First-principles data

Crystal & Space group & System & Method & Result \\
\hline
Zr3GeO8 & I-42m & Au substituting for Zr (8-fold site), 1 in 6 & r2SCAN & lattice parameter a 5.040 Å; cell length c 10.60 Å; average distance from the dopant site to its 8 nearest neighbors 2.293 Å; per-atom volume change ΔV/V0 1.757 % \\
PtZrSe2Te2 & #8 & - & r²SCAN+D3(BJ) & lattice parameter a 14.04 Å; cell length b 3.845 Å; cell length c 6.457 Å; mass density 7.452 g/cc; mean nearest-neighbour distance 2.617 Å; lattice parameter β (conventional cell) 116.6 ° \\
InGaAl2P2Sb2 & Cm & - & r2SCAN & lattice parameter a 15.46 Å; cell length b 4.159 Å; cell length c 7.235 Å; mass density 4.374 g/cc; mean nearest-neighbour distance 2.506 Å; lattice parameter β (conventional cell) 117.4 ° \\
CaCu2As2 & P-3m1 & - & r2SCAN & lattice parameter a 3.966 Å; cell length c 7.013 Å; mass density 5.511 g/cc; mean nearest-neighbour distance 2.512 Å; minimum interatomic distance 2.396 Å \\